- Ni-Ag-Zn compound NiAg₂Zn₅ (I4/mmm, #139), neutral vacancy on the nickel sublattice, 32-atom cell: vdW-DF2 average DOS within approximately ±0.4 eV of the Fermi level 0.270 states/eV per atom
- Cu-Al compound CuAl₄ (I4/mmm, #139), (110) face, 4.0 Å film: r2SCAN mean NN distance 2.638 angstrom, vertical distance between the film's topmost and bottommost nuclei 2.094 angstrom, smallest interatomic separation 2.525 angstrom
- V3Ru4Ni (I4/mmm), (100) surface, 6.3 Å film: r2SCAN surface energy 2.8 J m-2
- Ba-Pt-Zn compound BaPtZn₃ (Cmc2₁, #36), (010) face, 6.0 Å film: HSE06 computed Eg 0.0 eV
- Hf-Pt compound Hf₅Pt₃ (I4/mcm, #140), neutral vacancy on the hafnium sublattice (15-fold site), 32-atom cell, Hf-rich: r2SCAN E_f 2.6 eV
- PtSeTe (P2₁/m, #11): HSE06 computed Eg 0.0 eV
- Cu₂GeTe₃ (Cm, #8): TM average DOS within approximately ±0.4 eV of the Fermi level 0.222 states/eV per atom
- Mg-Au-Bi compound Mg₆AuBi₂ (P6̄2m, #189), (101̄0) face, 6.6 Å film: HSE06 workfunction 3.9 eV